Simulation summary

Compound  Space group  Method  Result
CuMoV2  No. 225  HSE06  density of electronic states g(E) within roughly 0.2 eV on either side of the Fermi level 0.907 states/eV per atom
GaZn5  P-6m2  SevenNet-l3i5 (machine-learned potential)  formation energy per atom 0.01 eV/atom